Computed values

Formula; Space group; System; expt.; Theory; Remark; Result
orthorhombic W2Re; Fmmm; biaxial ε∥ = -1%, (001) plane; -; SevenNet-l3i5 (machine-learned potential); -; average volume per atom 15.7 A^3/atom
trigonal SbGa4AlN6; P3m1; -; -; DFT-PBE; -; "density 5.657 g/cm³; average nearest-neighbor distance 1.975 Å; a-axis lattice constant 3.225 Å; unit-cell edge length c 16.68 Å; average distance from the Sb site to its 4 nearest neighbors 2.311 Å"
trigonal Fe2Rh3In; P-3m1; -; -; PET-OMat-S (machine-learned potential); without LO-TO splitting; highest phonon wavenumber at q = 0 (without LO–TO splitting) 227 cm^-1
triclinic RbAgIn2Br8; P-1; under 2 GPa pressure; -; DFT-PBE; -; average volume per atom 30.6 A^3/atom
Hf2CoNi3Si4; C222; -0.75% biaxial strain in the (001) plane; -; DFT-PBE; -; average volume per atom 13.5 A^3/atom
willemite-II silicon nitride; -; -; Si3N4 (amorphous): band gap 5.0 eV (approximate value); hybrid DFT (HSE06); -; calculated bandgap 5.44 eV
RuNi; P4/mmm; +3% uniaxial strain along [100], other dimensions held; -; PET-OMat-S (machine-learned potential); without LO-TO splitting; highest phonon wavenumber at q = 0 (without LO–TO splitting) 212 cm^-1
ReO3-type tungsten trioxide; -; biaxial ε∥ = -0.5%, (001) plane; -; DFT-PBEsol; doubtful; reciprocal of the direction-averaged inverse hole effective mass 1.663 m0
trigonal Zr3CN2; P-3m1; biaxial ε∥ = +0.75%, (11-20) plane; -; DFT-PBEsol; -; lattice strain perpendicular to the (11-20) planes -0.464 %
MnFeCo2; P2/m; +2% uniaxial strain along [100]; -; DFT-PBE; -; magnetic moment per atom 2.18 μ_B/atom
B2 RuGa; Pm-3m; -; -; PET-OMAD-S (machine-learned potential); -; "shear modulus (VRH average) 89.58 GPa; VRH Young's modulus 234.8 GPa; C11 296.9 GPa; C12 161.2 GPa; C44 107.9 GPa; polycrystalline Poisson's ratio ν (Hill average) 0.310"
tetragonal Ni9Ga3C; P4/mmm; -; -; DFT-PBE; -; average volume per atom 11.3 A^3/atom
orthorhombic Ge2N2O; Cmc21; -; -; DFT-PBE; -; calculated lowest direct bandgap 3.014 eV
monoclinic Pt2PdTiSi4; Pm; -; -; PET-OMat-S (machine-learned potential); -; average volume per atom 15.4 A^3/atom
trigonal Y2Sc3AlN6; P3m1; -; -; SevenNet-l3i5 (machine-learned potential); -; "C44 111.6 GPa; polycrystalline Poisson's ratio ν (Hill average) 0.257; isotropic aggregate VP 8.133 km/s; isotropic aggregate VS 4.651 km/s; ΘD (elastic) 670.1 K"
tetragonal InBP2; P-4m2; -; -; DFT (LDA); without LO-TO splitting; highest phonon wavenumber at q = 0 (without LO–TO splitting) 650 cm^-1
orthorhombic GeSi2O6; C222; -; -; PBE0; -; calculated lowest direct bandgap 7.610 eV
SnGeSi3; R3m; +2% biaxial strain in the (0001) plane; -; DFT-PBE; -; calculated bandgap 0.00 eV
tetragonal silver aluminate; I4mm; under 8 GPa pressure; AgAlO2 (orthorhombic β, Pna21) at ambient pressure: band gap 2.95 eV; DFT (LDA); -; calculated bandgap 0.00 eV
tetragonal LiBeAs; P4/nmm; -; -; WC; -; formation energy from the elements -0.49 eV per atom
Sb2GaP2As; P3m1; -; -; PBE+D3(BJ); -; average DOS within approximately ±0.2 eV of the Fermi level 0.198 states/eV per atom
Y2InN3; P-3m1; -2% uniaxial strain along [0001]; -; DFT (LDA); -; calculated lowest direct bandgap 0.825 eV
tetragonal HgCdTe2; P-4m2; -; -; DFT (r2SCAN); -; calculated lowest direct bandgap 0.176 eV
trigonal GaAlBi2; P3m1; uniaxially strained by -4.5% along [0001]; -; r²SCAN+D3(BJ); -; average DOS within approximately ±0.2 eV of the Fermi level 0.041 states/eV per atom
V2AgO4; Pmma; -; -; DFT (r2SCAN); -; magnetic moment per atom 0.43 μ_B/atom
rhombohedral GaBAsSb; R3m; -; -; DFT (LDA); -; average volume per atom 19.1 A^3/atom
tetragonal Sn2Al; I4/mmm; -; -; DFT-PBE; doubtful; mean Fermi velocity ⟨vF⟩ 10.48 10⁵ m/s
KCsClI; P4/mmm; at 2 GPa; -; WC; -; effective mass of electrons 0.39 m0
trigonal TaTiS3Te; P3m1; under 0.5 GPa pressure; -; DFT-PBE; -; average DOS within approximately ±0.2 eV of the Fermi level 0.524 states/eV per atom
monoclinic MgCo2Sn2S2; C2/m; -; -; PET-OMat-S (machine-learned potential); -; "shear modulus (VRH average) 33.55 GPa; VRH Young's modulus 85.26 GPa; polycrystalline Poisson's ratio ν (Hill average) 0.271; isotropic aggregate VP 4.245 km/s; isotropic aggregate VS 2.380 km/s; ΘD (elastic) 302.2 K"
3C-silicon carbide; -; uniaxially strained by +1.5% along [110]; -; Vashishta (force field); -; "strain energy 2.360 meV/atom; uniaxial tensile stress (negative in compression) 4.834 GPa"
cubic Li3Ag; Fm-3m; biaxial ε∥ = +0.8%, (001) plane; -; BLYP; -; average volume per atom 16.9 A^3/atom